When hexagonal In5IrSm3 (P-62m) is calculated with DFT (r2SCAN), the E_f is -0.72 eV/atom.

We ran DFT (r2SCAN) on trigonal GeSi7C8 (P3m1) and found that its E_f is -0.20 eV/atom.

When the (101) surface of Cs15NaPd8I16Cl32 (Cm) is calculated with DFT (r2SCAN), the E_surf is 0.12 J m⁻².

We ran DFT (r2SCAN) on monoclinic HfPb3O8 (C2/c) (remark: no self-trapped carrier was found) and found that its EST (electron) is 0.00 eV.

We ran the study of doping limits (r2SCAN+rVV10, against HSE06's band edges) on CsAgTe (Pmma) and found that its p-type doping limit above the VBM is 0.27 eV, its n-type doping limit below the conduction band minimum is 0.64 eV and its doping limit (lesser of n-type and p-type) is 0.27 eV.

Measurements on LaBO3 (Pnma) find a refractive index of 1.882 (at 589 nm, greatest principal value). We ran HSE06, of the electrons alone, at long wavelengths on λ-lanthanum borate and found that its birefringence δ is 0.088 and its refractive index n is 1.844.

When monoclinic BeZn4HgTe6 (Cm) is calculated with G0W0 with spin-orbit coupling, the calculated energy band gap is 1.99 eV.

When monoclinic Sc16LaBa14KO40 (Pm) is calculated with DFT (r2SCAN), the E_f is -3.41 eV/atom.